Calculations on Zn2InSb2 (space group I4/mmm, No. 139) ((110)-plane biaxial strain: +2.4%) with r2SCAN+SOC yield a D(E) averaged from about 0.2 eV below to about 0.2 eV above EF of 0.307 states/eV per atom, an energy relative to the unstrained structure of 2.133 meV/atom and an avg. in-plane stress (+ = tension) of 0.664 GPa.
Calculations on Y3Ag4Al2 (space group C2/m, No. 12) with DFT-HSE06 yield a D(E) averaged from about 0.2 eV below to about 0.2 eV above EF of 0.506 states/eV per atom.
Calculations on Ta3RhFe2Al3 (space group P-62m, No. 189) (same cell size and shape as Hf3RhFe2Al3) with optPBE-vdW yield a D(E) averaged from about 0.2 eV below to about 0.2 eV above EF of 0.587 states/eV per atom, a spin polarisation of the electronic states near the Fermi level of 6.34 % and a maximum atom-resolved spin moment of 0.756 μB.
With DFT-PBEsol, we obtain for Sc4CoNi3 (space group Pmm2, No. 25) a D(E) averaged from about 0.2 eV below to about 0.2 eV above EF of 0.817 states/eV per atom.
Calculations on W3TaB4 (space group Amm2, No. 38) ((100)-plane biaxial strain: +1%) with BEEF-vdW yield a D(E) averaged from about 0.2 eV below to about 0.2 eV above EF of 0.334 states/eV per atom.
With DFT-PBEsol, we obtain for Ta5Pd2 (space group I4/mmm, No. 139) (+2.4% axial strain in the [100] direction) a D(E) averaged from about 0.2 eV below to about 0.2 eV above EF of 0.849 states/eV per atom and a uniaxial stress (tension positive) of 3.129 GPa.
With r2SCAN-L, we obtain for Sc5SeS4 (space group Immm, No. 71) (-0.5% axial strain in the [100] direction) a D(E) averaged from about 0.2 eV below to about 0.2 eV above EF of 0.584 states/eV per atom.
With r2SCAN+rVV10, we obtain for HfZrSnTe6 (space group P3m1, No. 156) ((11-20)-plane biaxial strain: -0.8%) a D(E) averaged from about 0.2 eV below to about 0.2 eV above EF of 0.220 states/eV per atom, an energy relative to the unstrained structure of 0.799 meV/atom and an avg. in-plane stress (+ = tension) of -0.466 GPa.
With DFT-HSE06, we obtain for Ca6In2O (space group Fm-3m, No. 225) ((110)-plane biaxial strain: +1%) a D(E) averaged from about 0.2 eV below to about 0.2 eV above EF of 0.884 states/eV per atom, an energy relative to the unstrained structure of 1.291 meV/atom and an avg. in-plane stress (+ = tension) of 0.732 GPa.
Calculations on CrFeIr2 (space group Pmmm, No. 47) ((001)-plane biaxial strain: +2%) with DFT (LDA) yield a D(E) averaged from about 0.2 eV below to about 0.2 eV above EF of 1.121 states/eV per atom, a Fermi-surface average of vF of 3.351 10⁵ m/s, a spin polarisation of the electronic states near the Fermi level of 4.79 %, a maximum atom-resolved spin moment of 1.875 μB, an orbital magnetic moment μL of the most magnetic species of 0.082 μB and an energy relative to the unstrained structure of 21.05 meV/atom.
With DFT-HSE06, we obtain for Ti3Sn (space group Cmcm, No. 63) (+3.38% shear, axes [100] and [010]) a D(E) averaged from about 0.2 eV below to about 0.2 eV above EF of 0.589 states/eV per atom, an energy relative to the unstrained structure of 1.902 meV/atom and a shearing stress of 0.858 GPa.
Calculations on CsCoS2 (space group Immm, No. 71) with DFT-r2SCAN yield a D(E) averaged from about 0.2 eV below to about 0.2 eV above EF of 0.416 states/eV per atom, a spin polarisation of the electronic states near the Fermi level of 58.77 % and a maximum atom-resolved spin moment of 2.465 μB.